Simulation summary

| crystal | space group | system | functional | remark | result |
|---|---|---|---|---|---|
| an isolated pair of neutral C and Au atoms | - | lowest electronic state found, classical scattering by the repulsive part of the potential, by centre-of-mass energy | scalar-relativistic ωB97M-V | not checked against measurements | diffusion cross section at 100 eV 2.69 Å²; diffusion cross section at 300 eV 1.65 Å²; diffusion cross section at 1000 eV 0.840 Å²; diffusion cross section at 3000 eV 0.391 Å² |
| ZnO | P63mc | Fe replacing Zn at the I1 fault, (0001) plane,, defect charge of +1 | HSE06 on r2SCAN geometries | not checked against measurements | dopant segregation energy at the site closest to the fault plane, taken from the side of the polar fault with the lower dopant energy, negative values meaning segregation is favored 0.020 eV; dopant segregation energy at the most favorable site near the fault, taken from the side of the polar fault with the lower dopant energy, negative values meaning segregation is favored -0.004 eV |
| adsorbate-free W(110) | - | N atom (bonded to 2 C and Hf, and to W of the surface; one of 3 alike) of intact adsorbed Hf(NMe2)4, at a coverage of 0.88/nm² | PBEsol ΔSCF on r2SCAN+rVV10 geometries | not checked against measurements; at best metastable, as a reacted form is lower | ΔBE(N 1s) vs. N bonded to 2 C and Hf in Hf(NMe2)4(g) after adding Φ of the adsorbate-free surface 0.66 eV |
| amorphous In-Zn oxide (In:Zn = 1:3) | - | O atom (bonded to 1 In and 3 Zn; 3.83 Å from the defect) at an O vacancy (charge 0; the missing O was bonded to 3 In and 1 Zn; nearest metals In at 2.0 Å, In at 2.0 Å, In at 2.7 Å, Zn at 2.7 Å and Zn at 2.9 Å) | r²SCAN | not checked against measurements; a learned potential made the glass; it may ionize in a larger cell; with the core hole its sign may differ | initial-state contribution to the O 1s binding energy shift from the average over O atoms in the defect-free film 0.25 eV; O 1s binding energy shift in the initial-state approximation, relative to the same atom without the defect -0.16 eV |